Formula; Symmetry; Method; Result
Y2CrAlC; #123; r²SCAN; "mean Bader basin volume (Y) 16.1 Å³; mean Bader basin volume (Cr) 17.6 Å³; mean Bader basin volume (Al) 31.8 Å³; mean Bader basin volume (C) 15.7 Å³"
soluble anhydrite (calcium sulfate); #180; r²SCAN; "mean Bader basin volume (Ca) 12.0 Å³; mean Bader basin volume (S) 3.4 Å³; mean Bader basin volume (O) 15.9 Å³"
ThCd2Sn; #123; r²SCAN; "mean Bader basin volume (Th) 25.3 Å³; mean Bader basin volume (Cd) 24.4 Å³; mean Bader basin volume (Sn) 29.5 Å³"
Sr3Ni2In3; #63; r²SCAN; "mean Bader basin volume (Sr) 21.7 Å³; mean Bader basin volume (Ni) 23.7 Å³; mean Bader basin volume (In) 34.4 Å³"
Ba8AgSn2; C2/m; r²SCAN; "mean Bader basin volume (Ba) 40.8 Å³; mean Bader basin volume (Ag) 58.4 Å³; mean Bader basin volume (Sn) 62.8 Å³"
Ru3Rh6Pt2; P-1; r²SCAN; "mean Bader basin volume (Ru) 13.4 Å³; mean Bader basin volume (Rh) 13.6 Å³; mean Bader basin volume (Pt) 15.7 Å³"
CeCuIn; P-62m; r²SCAN; "mean Bader basin volume (Ce) 22.8 Å³; mean Bader basin volume (Cu) 20.1 Å³; mean Bader basin volume (In) 25.0 Å³"
Al4GeS4; #205; r²SCAN; "mean Bader basin volume (Al) 6.8 Å³; mean Bader basin volume (Ge) 39.7 Å³; mean Bader basin volume (S) 31.1 Å³"